Calculated properties

zinc blende GaAs in F-43m, vacant As site, charge 0, spin 1/2, about Cs symmetry, nucleus: As with 4 Ga at 2.44 to 2.51 Å, 5.99 Å from the atom with the most spin, mean of 2 alike; DD-PBE0 on HSE06 geometries (remark: this charge is never the stable one; the isotropic part lacks core polarization); ⁷⁵As isotropic hfcc: 115 MHz; ⁷⁵As dipolar hyperfine coupling A_dip (A∥ = A_iso + 2A_dip): 6.71 MHz